Computed values

At the CCSD(T) embedded in RPA+ level, Au migration by the interstitial mechanism in BN (zinc-blende, charge -1) (remark: this method missed its lab check) shows a barrier to long-range migration in 3D of 5.75 eV.